Relaxed structures from a DFT study of the gas-phase protolysis Hf(N(CH3)2)4 + HCOOH → Hf(N(CH3)2)3(HCOO) + HN(CH3)2

They can include metastable forms and fragments. Learned potentials proposed many of the starting structures.

The products' complex (9 C, 26 H, 1 Hf, 4 N and 2 O atoms, singlet), relaxed in ωB97X-D3(BJ):
42
pbc="F F F"
Hf 0.154 -0.03 0.429
C 1.929 -2.503 1.161
H 2.779 -2.92 0.582
H 2.082 -2.797 2.219
H 1.011 -2.995 0.805
N 1.829 -1.068 1.005
C 3.03 -0.385 1.438
H 2.929 0.702 1.295
H 3.246 -0.562 2.512
H 3.921 -0.72 0.868
C 2.121 0.892 -1.706
H 1.898 1.187 -2.752
H 2.206 -0.206 -1.679
H 3.12 1.301 -1.454
N 1.104 1.349 -0.779
C 1.065 2.789 -0.687
H 2.059 3.211 -0.434
H 0.745 3.271 -1.636
H 0.378 3.117 0.11
C -2.103 1.501 -1.376
H -1.183 1.821 -1.88
H -2.373 0.506 -1.755
H -2.922 2.206 -1.604
N -1.862 1.396 0.073
C -3.084 0.963 0.767
H -3.956 1.578 0.478
H -2.947 1.023 1.853
H -3.288 -0.085 0.508
C -0.581 -1.673 -2.108
H -0.103 -2.653 -2.315
H -1.528 -1.648 -2.688
H 0.074 -0.89 -2.521
N -0.805 -1.468 -0.694
C -1.693 -2.466 -0.135
H -2.697 -2.443 -0.609
H -1.829 -2.308 0.947
H -1.298 -3.494 -0.274
O -0.937 -0.483 2.393
C -0.46 0.553 2.936
H -0.629 0.725 4.019
O 0.201 1.391 2.267
H -1.603 2.313 0.424

The reactants' complex (9 C, 26 H, 1 Hf, 4 N and 2 O atoms, singlet), relaxed in ωB97X-D3(BJ):
42
pbc="F F F"
Hf -0.405 0.258 -0.018
C 0.356 0.846 3.036
H -0.389 0.061 3.239
H 1.33 0.507 3.441
H 0.056 1.747 3.607
N 0.434 1.114 1.618
C 1.406 2.144 1.283
H 2.428 1.867 1.598
H 1.144 3.12 1.737
H 1.438 2.305 0.188
C -1.128 3.109 -1.309
H -0.503 3.562 -2.104
H -2.163 3.475 -1.456
H -0.775 3.494 -0.34
N -1.066 1.665 -1.33
C -1.528 1.084 -2.578
H -1.459 -0.021 -2.544
H -2.587 1.332 -2.788
H -0.925 1.416 -3.446
C 2.173 -0.283 -1.627
H 3.048 -0.956 -1.708
H 2.497 0.574 -1.019
H 1.928 0.076 -2.646
N 1.038 -0.956 -1
C 0.624 -2.127 -1.765
H -0.236 -2.617 -1.282
H 1.44 -2.873 -1.834
H 0.331 -1.867 -2.802
C -1.548 -2.045 1.389
H -0.479 -1.964 1.663
H -2.131 -1.998 2.329
H -1.687 -3.054 0.955
N -1.925 -0.996 0.457
C -3.305 -1.069 0.032
H -3.533 -0.253 -0.671
H -4.003 -0.98 0.887
H -3.528 -2.029 -0.475
O 3.495 -0.424 1.382
C 3.019 -1.473 1.752
H 3.366 -1.999 2.668
O 2.049 -2.144 1.158
H 1.702 -1.627 0.323
